Crystal & Symmetry & Case & Theory & Lattice constant a [Å] & Lattice constant c [Å] & Density [g/cm³] & Mean distance to the nearest neighbour [Å] & Shortest distance from Te to its first shell of neighbours [Å] & Longest distance from Te to its first shell of neighbours [Å] \\
\hline
WTiSe$_3$Te & P3m1 & -1.5% (0001) biaxial strain & rVV10 & 3.410 & 27.01 & 7.279 & 2.631 & 2.781 & 2.784 \\